Sn2Cd3Se4Te (Imm2, #44) by HSE06 => volume 33.5 A^3/atom
C5H3ClN2O2 (P1, #1), pressure: 2 GPa by CAM-B3LYP => computed energy gap 6.42 eV